Computed values

[DFT (LDA)] VSn2, thin film exposing the (0001) face, about 7 Å thick, with Pb for the outermost Sn: net magnetic moment μ = 0.7 μB per atom
[DFT (r2SCAN)] orthorhombic Fe3Co2Pt4Ni (space group Pmm2): net magnetic moment μ = 1.6 μB per atom
[rVV10] monoclinic VSn2S2Se4 (space group Cm), two-dimensional structure, 1 layer: net magnetic moment μ = 0.1 μB per atom
[DFT (r2SCAN)] tetragonal Ir5Rh4Co (space group P4/mmm), (110)-oriented surface, 7.6 Å film: net magnetic moment μ = 0.4 μB per atom
[DFT (r2SCAN)] Fe10Si, thin film exposing the (100) face, about 10 Å thick, with Ni for the outermost Fe: net magnetic moment μ = 2.2 μB per atom
[DFT (PBEsol)] tetragonal Np2Rh2In (space group P4/mbm), (100)-oriented surface, 3.7 Å film: net magnetic moment μ = 1.6 μB per atom
[SCAN] cubic Co (space group Fm-3m): net magnetic moment μ = 1.8 μB per atom [observed: saturation moment per atom 1.7 μB (fcc, approximate value)]
[hybrid DFT (HSE06)] orthorhombic MnCu5Ge2 (space group Amm2) (remark: not the ground state): net magnetic moment μ = 0.6 μB per atom
[DFT (PBEsol)] FeGa2Al6, (10-10) film, about 12 Å thick (on the ordered crystal's own axes): net magnetic moment μ = 0.1 μB per atom
[PBEsol+SOC] trigonal Ba2SrFe2PbO9 (space group P-3m1): net magnetic moment μ = 0.5 μB per atom
[optB86b-vdW+U] orthorhombic Tl2VCl3F3 (space group Fmm2): net magnetic moment μ = 0.1 μB per atom
[DFT (r2SCAN)] Fe3Co4, thin film exposing the (001) face, about 10 Å thick ({100} on the underlying cubic axes), with Pd for the outermost Co: net magnetic moment μ = 1.9 μB per atom
[DFT (PBEsol)] tetragonal Mn3Co4Ga (space group I4/mmm), (100)-oriented surface, 6.0 Å film: net magnetic moment μ = 1.5 μB per atom
[DFT (PBEsol)] orthorhombic CrPd6Ru2 (space group Immm) (remark: doubtful): net magnetic moment μ = 0.0 μB per atom
[DFT (r2SCAN)] cubic NbMnRuIr (space group F-43m), (110)-oriented surface, 6.5 Å film: net magnetic moment μ = 1.0 μB per atom
[DFT (r2SCAN)] tetragonal HfFeGe (space group I4/mmm), (001)-oriented surface, 6.6 Å film: net magnetic moment μ = 0.8 μB per atom
[hybrid DFT (HSE06)] IrRh2CoAl4 (space group R-3m), (10-10) surface, 3.6 Å film: net magnetic moment μ = 0.2 μB per atom
[DFT (r2SCAN)] Fe7Si (space group I4/mmm), (100) surface, 3.9 Å film: net magnetic moment μ = 2.3 μB per atom
[hybrid DFT (HSE06)] monoclinic Fe5Mn2Ni5 (space group C2/m): net magnetic moment μ = 2.1 μB per atom
[DFT (PBEsol)] V2Fe3Al, thin film exposing the (101) face, about 11 Å thick ({310} on the underlying cubic axes), with Co for the outermost Fe: net magnetic moment μ = 0.1 μB per atom
[DFT (PBEsol)] orthorhombic GdNi2Pd2In (space group Imm2): net magnetic moment μ = 1.2 μB per atom
[DFT (r2SCAN)] Co2Te2ClBr (space group Pmm2), sheet, 2 layers: net magnetic moment μ = 0.0 μB per atom
[vdW-DF2] Co3PdNi2 (space group P4/mmm), (101) surface, 4.9 Å film: net magnetic moment μ = 1.2 μB per atom
[hybrid DFT (HSE06)] PtCu2, thin film exposing the (001) face, about 11 Å thick, with Ni for the outermost Cu: net magnetic moment μ = 0.2 μB per atom